## diamond cubic Si (Fd-3m), Au on Si's site next to interstitial Cr, charge -1, spin 2, about Cs symmetry
PBEsol on HSE06 geometries results
remark: not a gapped ground state in this method; sensitive to the k-mesh
net spin on all the Au atoms: -0.05 electrons
net spin on all the Cr atoms: 2.67 electrons
net spin on all the Si atoms: 1.38 electrons

## rutile GeO₂, gold-on-germanium substitution, q = -1, S = 1, near-D2h (mmm) point group
r2SCAN on HSE06 geometries results
net spin on all the Au atoms: 1.00 electrons
net spin on all the Ge atoms: 0.04 electrons
net spin on all the O atoms: 0.96 electrons